Within DFT (r2SCAN), HfTiRh<sub>6</sub>In<sub>4</sub> in Amm2 is found to have a D<sub>calc</sub> of 11.03 g cm⁻³, a mean NN distance of 2.719 Å, an a of 6.803 Å, a lattice parameter b of 4.384 Å, a lattice parameter c of 13.15 Å and a mean Ti–neighbor distance (8 nearest neighbors) of 2.697 Å.
An atomically thin sheet of Sn<sub>2</sub>Se<sub>3</sub>Te in Pmn2<sub>1</sub> (1 ML) was studied in HSE06+D3(BJ) (remark: doubtful), where its ionization potential (IP) equals 5.6 eV.
Sc<sub>3</sub>IrRhCu in C2/m was studied in DFT (r2SCAN), where its calculated VBM–CBM gap equals 0.0 eV.
Within DFT (r2SCAN), W incorporated on the Nb sublattice (next to 8 Nb) in Nb<sub>3</sub>Rh in P4/mmm (1 out of 24) is found to have an a of 4.528 Å, a lattice parameter c of 3.267 Å, an average distance from the dopant site to its 8 nearest neighbors of 2.771 Å and a per-atom volume change ΔV/V<sub>0</sub> of -0.295 %.